First-principles data

transition state for the gas-phase silylation reaction TaBr₅ + Si₂Cl₆ → Ta(SiCl₃)Br₄ + SiBrCl₃, reaction path with spin multiplicity 1 by ωB97X-D3(BJ) => Ta-Br distance (breaking bond) 2.80 Å, Mayer bond order for the Ta-Br bond being cleaved 0.44, length of the breaking Si–Si bond 2.73 Å, breaking-bond Si-Si bond order (Mayer) 0.49, d(Ta–Si) of the forming bond 3.28 Å, Ta–Si Mayer bond order (forming bond) 0.21
reactant adduct in the vapor-phase ligand-exchange step TaH₂Br₃ + AlH₃ → TaH₃Br₂ + AlH₂Br, singlet state by ωB97X-D3(BJ) => distance between the Ta and Br atoms whose bond is broken in the reaction 2.43 Å, Mayer bond index of the Ta-Br bond that the reaction cleaves 1.22, distance between the Al and H atoms whose bond is broken in the reaction 1.72 Å, Mayer bond index of the Al-H bond that the reaction cleaves 0.40, Ta-H internuclear distance for the bond formed in going from reactants to products 1.89 Å, Ta-H Mayer bond order (bond formed by the reaction) 0.49